First-principles data

Compound; Space group; System; Method; Result
beta1-Cu3Al; Fm-3m; -; DFT-PBEsol; "N(E) within ~0.2 eV of EF 0.268 states/eV per atom; ⟨vF⟩ 11.73 10⁵ m/s"
Co2 Ni1 Pt1 Si4; Pm, #6; [010] axis strained uniaxially by +1.2%; DFT (r2SCAN); "N(E) within ~0.2 eV of EF 0.183 states/eV per atom; elastic strain energy 0.806 meV/atom; σ (uniaxial, tension positive) 2.100 GPa"
Mo2 Ti1; I4/mmm, #139; -; DFT (LDA); "N(E) within ~0.2 eV of EF 0.749 states/eV per atom; ⟨vF⟩ 5.112 10⁵ m/s"
SnCdS2; P4/mmm; -; DFT (r2SCAN); N(E) within ~0.2 eV of EF 0.158 states/eV per atom